First-principles data

[r2SCAN+rVV10] TlI2 (P21/c), (110) surface: surface formation energy = 0.2 J m⁻²
[r2SCAN] V4NiB4 (C2/m), (001) surface, no spin: surface formation energy = 3.5 J m⁻²
[r2SCAN] AgZn2AlO4 (213) surface (I-42m, no. 121) (remark: may be polar): surface formation energy = 1.2 J m⁻²
[r2SCAN] Hf3Ti2Si3B (10-10) surface (P63/mcm, no. 193): surface formation energy = 1.9 J m⁻²
[r2SCAN+rVV10] cuprous selenide (103) surface (Pca21, no. 29) (remark: perhaps lowered by a distortion): surface formation energy = 0.6 J m⁻²
[r2SCAN] ScAl7N8 (021) surface (Cm, no. 8): surface formation energy = 2.1 J m⁻²
[r2SCAN] ZrNb3 (210) surface (Fm-3m, no. 225): surface formation energy = 2.0 J m⁻²
[r2SCAN] CoNi2Si6 (051) surface (Immm, no. 71), spin-restricted: surface formation energy = 1.5 J m⁻²
[r2SCAN] SrLaRh2O6 (211) surface (Pmn21, no. 31): surface formation energy = 1.4 J m⁻²
[r2SCAN+rVV10] Cu3Au2 (110) surface (I4/mmm, no. 139): surface formation energy = 1.5 J m⁻² [experiment: Cu0.6Au0.4 (alloy): mean surface energy = 0.93 J/m² (1123 K)]
[r2SCAN] CaMg4SnBi2 (010) surface (Amm2, no. 38): surface formation energy = 0.6 J m⁻²
[r2SCAN] Re4Os4Ge13 (001) surface (C2/c, no. 15) (remark: may be polar): surface formation energy = 1.5 J m⁻²
[r2SCAN+rVV10] (C2H6)(CH4)(HCl)2(PBrF2) (P-1), (20-1) surface (remark: perhaps lowered by a distortion): surface formation energy = 0.1 J m⁻²
[r2SCAN+rVV10] Cs14Rb4O7 (12-33) surface (P-3, no. 147): surface formation energy = 0.1 J m⁻²
[r2SCAN] Hf6CN5 (C2/m), (131) surface: surface formation energy = 1.8 J m⁻²
[r2SCAN] Cu3NiO6 (Cmmm), (021) surface: surface formation energy = 1.2 J m⁻²
[r2SCAN] Ti3TcO (001) surface (P4/mmm, no. 123): surface formation energy = 1.6 J m⁻²
[r2SCAN+rVV10] AlSb3O6 (001) surface (P21, no. 4): surface formation energy = 0.3 J m⁻²
[r2SCAN] Ti2InN MAX phase (0001) surface: surface formation energy = 1.9 J m⁻²
[r2SCAN+rVV10] Ga2SbAs (110) surface (Pmn21, no. 31): surface formation energy = 0.6 J m⁻²
[r2SCAN] GeB2As4O11 (C2), (201) surface (remark: perhaps lowered by a distortion): surface formation energy = 0.4 J m⁻²
[r2SCAN+rVV10] Na3PSe4 (P-421c), (110) surface (remark: perhaps lowered by a distortion): surface formation energy = 0.4 J m⁻²
[r2SCAN+rVV10] Al2HfS4 (P3m1), (0001) surface: surface formation energy = 0.1 J m⁻²
[r2SCAN] distrontium cerate (101) surface (Pbam, no. 55): surface formation energy = 0.9 J m⁻²